DFT results

According to GGA-PBEsol, Cu3 O4 Zn1 (Pm-3m) has a bulk modulus B_0 of 201 GPa.
According to GGA-PBEsol, the (001) surface of Ir2Co (C2/m) (12.0 Å film) has a DOS near E_F (about ±0.2 eV) of 1.349 states/eV per atom, a spin polarization near E_F of -2.98 % and a largest local spin magnetic moment μ_spin of 1.549 μ_B.
At the LDA level, the (001) surface of Ir2NiO6 (P42/mnm) (18.5 Å film) (remark: doubtful: it includes the strain energy of another functional's geometry) shows a surface energy of 3.7 J/m2.
At the GGA-PBEsol level, Al2BP2As (I-4m2) (remark: without LO-TO splitting) shows a highest-frequency Γ mode without LO–TO splitting of 629 1/cm.
According to HSE, Ga substituting for Ge in HfCoGe (P4/nmm) (1 in 8) has an energy of substitution of 0.6 eV.
At the DD-PBE0 level, neutral V_{Cs} in Cs1 K1 Sn1 Zn1 (Amm2) (32 atoms per supercell) shows a theoretical widest gap in the density of states around E_F of 0.394 eV, a net μ_spin per cell of 1 μ_B and a largest local spin magnetic moment μ_spin of 0.074 μ_B.
At the LDA level, Ni1 Pt2 W1 (I4/mmm) shows a DOS near E_F (about ±0.2 eV) of 0.704 states/eV per atom and an average band velocity magnitude at E_F of 3.421 10⁵ m/s.
According to rVV10, a 2D slab of Bi1 Ga1 Ge1 Te4 (C2/m) (1 monolayer) has a workfunction of 5.2 eV.
At the HSE level, Sn2 Te6 Ti1 (P-31m) (remark: doubtful: it includes the strain energy of another functional's geometry) shows a formation energy of -0.3 eV per atom.
According to HSE06+D3(BJ), Lu_{Te} (site 3 of 3) in alpha-diarsenic tritelluride (C2/m) (sublattice concentration 1/18) has a theoretical widest gap in the density of states around E_F of 0.740 eV and a theoretical energy of the lowest unoccupied state relative to the highest occupied state of 0.000 eV. As measured, undoped As2Te3 (C2/m) has a band gap of 1.0 eV (298 K).
At the r²SCAN level, Cr1 Ga1 Ta6 (Pm-3) shows a ρ of 14.69 g/cc, a ⟨d_NN⟩ of 2.622 Å, a cell parameter a of 5.149 Å and an average distance d_avg from Ta to the 14 nearest atoms of 2.992 Å.
At the GGA-PBEsol level, Co3 Cr1(111) (Pm-3m) (t_film = 4.0 Å) (remark: doubtful) shows a magnetic moment of 0.5 μ_B/atom.
According to HSE, F6 K2 Na1 Rh1(110) (Fm-3m) (t_film = 11.8 Å) has an ionization potential (IP) of 6.6 eV.
According to HSE03, the (001) surface of Ca2ScO3 (Immm) (19.7 Å film) has a workfunction of 3.4 eV.
According to HSE, Cd2 N3 Ta1 (C2/m) (remark: doubtful: it includes the strain energy of another functional's geometry) has a formation energy of -0.1 eV per atom.
According to HISS, MoReS3Te (Pm) has a theoretical E_g of 0.0 eV.
At the HSEsol level, Br2 Cl2 Mg1 Rb2(001) (I4/mmm) (t_film = 8.4 Å) shows a theoretical direct band gap of 5.652 eV.
According to vdW-DF3-opt1, the (001) surface of Sn3AsTe2 (C2/m) (6.6 Å film) has a DOS near E_F (about ±0.2 eV) of 0.448 states/eV per atom.
At the GGA-PBEsol level, Sb_{P} (site 4 of 4) in Al6 As1 N1 P4 (Pm) (sublattice concentration 1/8) shows a theoretical energy of the lowest unoccupied state relative to the highest occupied state of 0.000 eV.
According to SCAN+rVV10, Bi2 Hg1 Sn2(100) (P-1) (t_film = 8.8 Å) has a workfunction of 4.5 eV.
At the HSE level, Sb_{Mg} (site 1 of 2) in MgS2O7 (magnesium disulfate) (P-1) (dopant: Sb, 25%) (remark: doubtful) shows a largest local spin magnetic moment μ_spin of 0.329 μ_B.
According to vdW-DF2, Ge1 Mn1 Sc1(001) (P4/nmm) (t_film = 13.4 Å) has a magnetic moment of 0.7 μ_B/atom.
At the PET-OMat-S (machine-learned potential) level, neutral V_{Si} (site 2 of 3) in Ge1 Si5 (P2/c) (Ge-rich environment, 48 atoms per supercell) shows a formation energy E_f of 3.4 eV.
According to GGA-PBEsol, neutral V_{Pd} (next to 10 Co and 2 Pd) in Co5 Pd3 (I4/mmm) (32 atoms per supercell) has a mean outward displacement of first-shell atoms from the defect site of -0.071 Å and a largest host-atom relaxation distance of 0.092 Å.
According to r²SCAN, a (110) film of Ta3Cr (about 9 Å thick, with Mn for the outermost Cr) has a workfunction of 4.6 eV.
According to r²SCAN, Al1 In1 P1 Sb1(11-20) (P3m1) (t_film = 4.2 Å) has a CBM depth below vacuum of 3.6 eV.
At the r2SCAN+SOC level, Tl substituting for Hg (site 1 of 3) in Cd2Hg5Te7 (I-4m2) (1 in 10) (remark: doubtful: it includes the strain energy of another functional's geometry) shows an energy of substitution of 0.5 eV.
At the PBE0 level, Ba1 Cr1 Cu1 Te3 (P21/m) shows a largest local spin magnetic moment μ_spin of 3.458 μ_B.
At the r²SCAN level, a neutral O vacancy (next to 2 Sn and 1 Zr) in HfZrSn2O8 (Pm) (24-atom cell) shows a theoretical widest gap in the density of states around E_F of 1.760 eV and a theoretical energy of the lowest unoccupied state relative to the highest occupied state of 1.760 eV.
At the r²SCAN level, neutral V_{Al} (site 5 of 6) in Al3 As4 Ga1 (P3m1) (64-site supercell, all Δμ = 0 relative to the elemental phases) shows a formation energy E_f of 4.3 eV.
At the HSE level, neutral Zn_{Al} in Al2 La1 Pd4 Zn1 (R-3m) (32-site supercell, all Δμ = 0 relative to the elemental phases) (remark: doubtful: it includes the strain energy of another functional's geometry) shows a formation energy E_f of 0.8 eV.
According to HSEsol, Ag1 La5 Pb3 (P63/mcm) has a DOS near E_F (about ±0.4 eV) of 0.725 states/eV per atom.